compound  space group  case  method  remark  result
Ta(110) with 0.8×10¹⁴ Br/cm² on its terrace  -  etch step *TaBr + *Br → TaBr2(g) (the Ta is an adatom, and takes Br from the terrace), 1.23 nm^2 surface supercell  r²SCAN+rVV10  the open-shell product is less sure  ΔZPE of reaction with the products at infinite separation -0.04 eV
O diffusion toward the bulk at the Mo/Si-terminated (110) face of MoSi2 in its tetragonal form  -  θ_O = 1.9 atoms/nm², lowest surface minimum → lowest subsurface minimum ≤ 2.15 Å deep  BEEF-vdW + harmonic transition-state theory on rescaled rev-vdW-DF2 geometries and vibrations  not checked against measurements  base-10 logarithm of the rate constant in s⁻¹ at 200 °C -11.8; base-10 logarithm of the rate constant in s⁻¹ at 300 °C -7.4; base-10 logarithm of the rate constant in s⁻¹ at 400 °C -4.3
bare Ti(0001)  -  O atom (in C6H5CoO; bonded to C, and to 3 Ti of the surface) of the adsorbed product of the step CoCp(CO)2 → Co(C5H5)(CO)* + CO*, coverage 0.84 per nm²  r²SCAN+rVV10  the product may have lower forms  interatomic distance between bonded O and C atoms 1.40 Å; shortest O–Ti_surf bond distance 2.03 Å; max. O-Ti bond length (adsorbate-substrate) 2.19 Å; Δz above the uppermost heavy atom of the adsorbate-free surface 1.2 Å
H_i in a-In-Sn-Zn-O (In:Sn:Zn = 4:1:1)  -  Fermi energy at EC, chemical potential set by ½H2  HSE06 (relaxed in HSE06)  a learned potential made the glass; the activation energy is too high, to judge by measurements on In-Ga-Zn oxides  standard deviation among samples of the sum E_f(most stable site) + long-range Em, charge +1 0.13 eV
bare RuO2(110)  -  ordered monolayer of the phosphonic acid C6H7O3P (R-PO(OH)2 → RPO3H* + H*, R = phenyl, H* on a surface anion), 2.55 molecules per nm², 1 per cell  rev-vdW-DF2  r2SCAN+rVV10's magnetism here may be an artefact; without spin, though the layer may be magnetic  average number of molecule–surface bonds 2 per molecule; mean O_ads–Ru_surf bond length 2.08 Å
amorphous InGaZnO4 surface model (OH coverage = 6.9 nm⁻²)  -  band of the bend of OH bonded to Ga and In (mixed with the bend of OH bonded to two Zn; the lower in wavenumber of 2 such; one mode per cell) at the reacting site before the step O-SiH3* + H2O → O-SiH2(OH)* + H2 (earlier: SiH3(NiPr2) binds at O-H and loses NiPr2 as HNiPr2), supercell cross-section 1.2 nm²  rev-vdW-DF2  such values missed their lab check in r2SCAN+rVV10; one small patch, and a learned potential made the glass  harmonic normal-mode frequency 799 1/cm
an O vacancy with added 2 H near the interface of HfO2 on Ge(001)  -  0.4 Å into the amorphous HfO2 from interface 1, the upper (001) face of Ge against HfO2  HSE06  one site in one model; one charge is only metastable; includes a wider rearrangement of the stack; its rebonding leaves an atom further out short of a bond; this method missed its lab check  ε(0/-1) − E_VBM, Ge 2.07 eV; ε(0/-2) − E_VBM, Ge 1.33 eV
alpha-quartz SiO2  P3221, No. 154  defect pair of a substitutional C impurity at the Si site and a substitutional S impurity at the O site, charge -1, spin 1/2, about C1 symmetry, nucleus: O with 1 C at 1.36 Å and 1 Si at 1.62 Å, 1.36 Å from the atom with the most spin  HSE06  a lower, rearranged state exists  p-orbital spin population in the atom's PAW sphere 0.070 electrons
BAs:Te (F-43m, [Te] = 1.1×10²¹ cm⁻³, 3.12% of the As sublattice)  -  periodic dopants in charge state q = 0, undoped lattice parameters from r2SCAN, w/o SOC  TASK on r²SCAN geometries  not checked against measurements  ΔEC on doping, lowest sublevel of the split edge -0.125 eV; lowest-sublevel spectral weight of the split conduction band minimum (CBM) 76 %; shift with doping of the next-to-lowest level of the split conduction band minimum (CBM) -0.050 eV; Bloch spectral weight of the next-to-lowest level of the split CB edge 23 %
monoclinic HfO2  P21/c, No. 14  defect pair of a substitutional Lu impurity at the Hf site and a substitutional Y impurity at the Hf site, charge -1, spin 1/2, about C1 symmetry, nucleus: Lu with 7 O at 2.16 to 2.29 Å, part of the defect, 2.24 Å from the atom with the most spin  HSE06  this charge is never the stable one; the isotropic part lacks core polarization  isotropic ¹⁷⁵Lu hyperfine coupling a -31.7 MHz; anisotropic ¹⁷⁵Lu hyperfine constant b (A∥ = a + 2b) 1.34 MHz
H-covered Si0.5Ge0.5(100) surface (2×1, 1 H on each dimer atom)  -  etch step (*Ge)(*Si)(*SiH)GeH + HF(g) → (*Ge)(*SiH)GeHF + *SiH (HF breaking the Ge-Si back bond), at the Ge initially bonded to H (1.54 Å), Si (2.40 Å), Si (2.46 Å) and Ge (2.44 Å), breaking its 2.40 Å bond, 1.22 nm² cell  transition-state theory on r²SCAN+rVV10  this method missed its lab check on barriers; one random arrangement of the alloy  log10 of the forward rate per vacant site (s⁻¹) from the gas at a reactant partial pressure of 1 Torr and 25 °C -22.8; log10 of the forward rate per vacant site (s⁻¹) from the gas at a reactant partial pressure of 1 Torr and 250 °C -11.6; log10 of the forward rate per vacant site (s⁻¹) from the gas at a reactant partial pressure of 1 Torr and 600 °C -5.6; log10 k (k in s⁻¹, reaction from the adsorbed state, 25 °C) -17.5; log10 k (k in s⁻¹, reaction from the adsorbed state, 250 °C) -4.9
SiH(CH3)3/Ru(0001) precovered with hfac at a density of 1.3 nm⁻²  -  1.59 nm² cell, hfac: hexafluoroacetylacetonate  rev-vdW-DF2  an adsorbed state may be short-lived; it may split as it lands  nearest surface Ru distance from adsorbate H 1.78 Å; r_max(C–Si), adsorbate-internal bonds 1.87 Å; Si–H bond length in the adsorbate 1.59 Å
antiparallel bilayer of GaSe-type AlSe on GaSe sliding from AbbA BaaB to AbbA CbbC stacking  -  sites labeled bottom to top, uppercase for anions and lowercase for cations, strained to the same lattice parameter  rev-vdW-DF2  not checked against measurements  unit cell length a 3.769 Å; Δ(V_vac,top − V_vac,bottom) 23.1 mV; switchable 2D polarization (half the absolute change in out-of-plane dipole moment per unit area) 0.102 pC/m
reaction Hf(HN(CH3)2)(N(CH3)2)2N* → Hf(N(CH3)2)2N* + HN(CH3)2* on Hf/N-terminated HfN(100)  -  -  optB88-vdW//rev-vdW-DF2  the same calculation in rev-vdW-DF2 missed its lab check; no saddle, and the path may rise further  proposed-path barrier height above the adsorbed initial state 1.02 eV
a Si dangling bond (backed by three Si) near the interface of HfO2 on Si(001)  -  0.7 Å into the Si from interface 2, the lower (001) face of Si against HfO2, total charge 0, reaction: Si-H + HCl → Si-Cl + H2  r2SCAN  one path at one site in one model; not checked against measurements  reaction energy from isolated reactants to isolated products -0.87 eV
Ge-substituted ZnO (P63mc, Zn-site dopant fraction 2.78%, dopant concentration 1.2×10²¹ cm⁻³)  -  without spin-orbit coupling, r2SCAN cell size and shape kept as before doping, periodically spaced neutral dopants, local point group 3m  LAK on r²SCAN geometries  not checked against measurements; another form is close in energy, and other methods may prefer it; the Fermi level is uncertain  EF − E_CBM 1.641 eV
cubic ZnS  -  substitutional Sn impurity at the Zn site, lowest-energy configuration for each charge state  DD-r²SCAN  not checked against measurements  triply degenerate eigenvalue of the elastic dipole tensor (q = 0, > 0 for dilatation of the crystal) 11.0 eV
reaction Ni(acac)2* → Ni(acac)* + acac* on Ni/Si-terminated NiSi(010) (axes b < a < c)  -  acac: acetylacetonate  harmonic transition-state theory on rev-vdW-DF2  this method missed its lab check on barriers; the surface itself rearranges; the barrier may be far too high, as the path may not begin at the reactant's lowest pose  log10 k_fwd (s⁻¹) at 200 °C 8.5; log10 k_fwd (s⁻¹) at 300 °C 9.5; log10 k_fwd (s⁻¹) at 400 °C 10.2; log10 of the site-normalized backward rate constant in s⁻¹ at unit coverages, 300 °C 0.1; log10 of the reactive sticking coefficient at 300 °C 0.0
SnS-structured monolayer SnSiSeTe with Si and Te uppermost and Sn and Se lowermost  -  polar input structure, geometry optimized  LDA  not checked against measurements; another form is lower than the polar one  energy of the valence band top measured from the vacuum level above -4.270 eV; conduction band minimum relative to the top vacuum level -4.002 eV
amorphous oxide of In and Ga in the atomic ratio 1:1  -  Ga atom (bonded to 4 O; to 5 O without the defect; 2.26 Å from the defect) at an O vacancy with one H 2.4 Å away (charge -1; as H on metal; the missing O was bonded to 1 In and 2 Ga; the metals nearest to the vacant site are Ga at 1.3 Å, In at 1.9 Å, Ga at 2.2 Å, Ga at 3.6 Å and In at 3.6 Å)  r2SCAN  such values missed their lab check; a learned potential made the glass; metals trap two of the electrons, and in HSE06 such forms are almost never as stable as charge +1; the sign means little, as η is near 1  quadrupole interaction constant C_Q of the ⁷¹Ga nucleus -9.5 MHz; quadrupolar asymmetry 0.94
diamond cubic Si  -  defect pair of a Ge substitutional and a Se substitutional, total spin moment of 0 μB in the +2 charge state and 1 μB in the +1 charge state  DD-r²SCAN  such values missed their lab check  emission linewidth at 0 K for electron capture by the +2 charge state 0.07 eV; full width at half maximum of the emission band at 0 K for hole capture at charge +1 0.07 eV
alpha-Ge  -  defect pair of a Bi substitutional and a P substitutional, total spin moment of 1 μB in the +1 charge state and 0 μB in the 0 charge state  HSE06  one charge is never the lowest (negative U); it has rearranged away from the named sites  (+/0) CTL above the VBM 0.18 eV; (+/0) CTL below the CBM 0.61 eV
Mo(110)/wz-Al0.67Sc0.33N(0001)/Mo(110) heterostructure under short-circuit conditions  -  8 cation planes thick, ordered alloy with zigzag chains of the rarer cation, bcc Mo strained to fit the film, abrupt single-domain model, with Nb in place of the metal of the electrode's first plane at its top interface, at the bottom electrode  PBEsol with a finer k-mesh on r²SCAN+rVV10 geometries  the same calculation in r2SCAN+rVV10 missed its lab check; includes any change in the interface's bonding  change in electron barrier height on polarisation reversal (pointing away from the electrode minus towards it) -0.38 eV
amorphous oxide of Ga and Zn in the atomic ratio 1:5  -  O atom (bonded to 1 Ga and 3 Zn; 3.64 Å from the defect) at interstitial H (charge +1; as a hydroxyl; nearest metals Zn at 2.5 Å, Zn at 2.5 Å, Zn at 2.6 Å, Zn at 2.8 Å and Zn at 2.9 Å)  LAK on r²SCAN geometries  such values missed their lab check; a learned potential made the glass; includes a lasting rearrangement of the glass; the sign means little, as η is near 1  C_Q(¹⁷O) 3.16 MHz